Computed values

We ran optB88-vdW on a Co-for-Rh substitution (Co(Rh)) in Ca2 La1 Rh1 (No. 63) (substitution level 1/6) and found that its density of states within about 0.4 eV of the Fermi level is 0.784 states/eV per atom. We ran PBEsol on Ag1 Al4 Cu3 La2 (No. 115) and found that its density of states within about 0.4 eV of the Fermi level is 0.658 states/eV per atom. When a neutral native Al interstitial (Alᵢ) in Al1 C1 Ti3 (No. 63) (periodic cell with 30 atoms) is calculated with MS-PBEl, the density of states within about 0.4 eV of the Fermi level is 0.629 states/eV per atom. When a neutral vacant Cr site (Va(Cr)) (next to 8 Cr) in Cr3 V1 (No. 123) (periodic cell with 32 atoms) is calculated with LDA, the density of states within about 0.4 eV of the Fermi level is 0.818 states/eV per atom. We ran r2SCAN on A15 Mo3Ge (Pm-3n) and found that its density of states within about 0.4 eV of the Fermi level is 0.480 states/eV per atom. When Al3 C1 (No. 166) is calculated with r2SCAN, the density of states within about 0.4 eV of the Fermi level is 0.227 states/eV per atom. When a Lu-for-Sc substitution (Lu(Sc)) (next to 4 As and 2 Se) in As2 Sc5 Se2 (No. 64) (substitution level 1/20) is calculated with rev-vdW-DF2, the density of states within about 0.4 eV of the Fermi level is 0.783 states/eV per atom. We ran HSE06 on Al23 Mn12 Tl1 (No. 38) (remark: not the ground state) and found that its density of states within about 0.4 eV of the Fermi level is 0.397 states/eV per atom, its spin polarisation near the Fermi level is -22.13 % and its largest spin moment on one atom is 3.603 μB. We ran PBEsol on Hf3Ti2In3 (P63/mcm) and found that its density of states within about 0.4 eV of the Fermi level is 1.053 states/eV per atom. When As1 Cu2 O4 (No. 141) is calculated with r2SCAN+D3(BJ), the density of states within about 0.4 eV of the Fermi level is 0.297 states/eV per atom, the spin polarisation near the Fermi level is -99.01 % and the largest spin moment on one atom is 0.391 μB. We ran r2SCAN+SOC on neutral antisite Bi on the Ga sublattice (Bi(Ga)) (5-fold site) in Bi1 Ga3 Pt4 Sr2 (No. 21) (periodic cell with 30 atoms) and found that its density of states within about 0.4 eV of the Fermi level is 0.423 states/eV per atom. When neutral antisite Hf on the Al sublattice (Hf(Al)) in Al1 Hf6 Mo1 (No. 12) (periodic cell with 32 atoms) is calculated with mBEEF, the density of states within about 0.4 eV of the Fermi level is 1.067 states/eV per atom. When a neutral Al vacancy (site 1 of 6) in Al6N4PSb (Cm) (24-atom cell) is calculated with r2SCAN, the density of states within about 0.4 eV of the Fermi level is 0.052 states/eV per atom. We ran PBEsol on a Sc-for-Ca substitution (Sc(Ca)) (next to 4 Ca and 12 Pt) in Ca3 In1 Pt8 (No. 8) (substitution level 1/9) and found that its density of states within about 0.4 eV of the Fermi level is 0.503 states/eV per atom. We ran r2SCAN on a Si-for-In substitution (Si(In)) (site 1 of 2) in In3 Sc12 Sn1 (No. 123) (substitution level 1/6) (remark: doubtful: the average over energy may be far from the value at the Fermi level itself, and can even change the other way) and found that its density of states within about 0.4 eV of the Fermi level is 1.441 states/eV per atom. When Mo6 Nb1 (No. 148) is calculated with PBEsol, the density of states within about 0.4 eV of the Fermi level is 0.570 states/eV per atom.